{"compound": "Ta2AlC MAX phase", "space_group": "P63/mmc", "system": "Co substituting for Al, 1 in 8", "method": "LDA", "remark": "doubtful: it includes the strain energy of another functional's geometry", "substitution energy [eV]": 1.65}
{"compound": "rhombohedral Au₂GeSb(112̄0) slab", "space_group": "R3̄m", "system": "4.0 Å thick film", "method": "HSE06", "remark": "doubtful: it includes the strain energy of another functional's geometry", "surface energy [J/m2]": 0.56}
{"compound": "AgGa4Al3", "space_group": "C2/m", "system": "(010) surface, 4.3 Å film", "method": "HSE12s", "remark": "doubtful: it includes the strain energy of another functional's geometry", "surface energy [J/m2]": 0.70}
{"compound": "D019 MoCo₃", "system": "Rh_{Mo}, substitution level 1/6", "method": "PBEsol", "lattice constant a [Å]": 5.041, "lattice constant c [Å]": 4.033, "mean distance from the doped site to its 12 nearest neighbours [Å]": 2.512, "change in volume per atom [%]": 0.142}
{"compound": "DyCoIn5", "space_group": "P4/mmm", "system": "Sn substituting for In (12-fold site), 1 in 20", "method": "PBEsol", "density of states within about 0.4 eV of the Fermi level [states/eV per atom]": 1.015, "spin polarisation near the Fermi level [%]": -60.20, "largest spin moment on one atom [μB]": 4.637}
{"compound": "BaScCuTe3", "space_group": "Cmcm", "method": "BEEF-vdW", "remark": "doubtful: it includes the strain energy of another functional's geometry", "energy of formation [eV/atom]": -1.16}
{"compound": "Sc5PtAu4", "space_group": "P4/mmm", "system": "(110) surface, 9.4 Å film", "method": "HSE06", "work function [eV]": 3.70}
{"compound": "chalcopyrite CuAlSe2", "space_group": "I-42d", "system": "Bi substituting for Al, 1 in 8", "method": "evGW0@r2SCAN", "computed widest gap near the Fermi level [eV]": 1.738, "computed gap between filled and empty levels [eV]": 1.738, "lab value": "undoped CuAlSe2 (chalcopyrite, I-42d): band gap = 2.65 eV (110 K)"}